Simulation summary

crystal, system, theory, remark, result
amorphous In-Ga-Zn oxide (In:Ga:Zn = 2:1:2), "O atom (neighbours Zn at 1.98 Å (which has 4 O), In at 2.04 Å (4 O), In at 2.16 Å (5 O), Zn at 2.17 Å (5 O)), defect-free, quenched sample 1, rearranged to a lower form, 1 eV broadening, energy scale calibrated to ZnO's measured peak", LAK with a full core hole on r²SCAN geometries, such values missed their lab check; a learned potential made the glass, X-ray absorption onset E_onset at the O K edge (0.25 Mb criterion) 531.45 eV; center of gravity of the O K-edge absorption from 528 to 548 eV 538.44 eV; O K-edge XANES peak energy (peak 1 of 3) 533.2 eV; O K-edge photoabsorption peak location (no. 2 of 3) 535.5 eV; energy of the 3rd of 3 peaks in the O K-edge XAS spectrum 539.2 eV
"Ge_Si in CoSi2(111) (Si-terminated, top-plane site)", -, rev-vdW-DF2, -, height of the germanium atom over the uppermost atoms of the pristine surface 0.23 Å; Ge displacement from the ideal lattice site 0.23 Å; distance between Ge and the closest Co atom 2.38 Å; distance between Ge and the closest Si atom 2.76 Å; Ge Bader charge 0.20 e; largest shift in a host atom's position 0.02 Å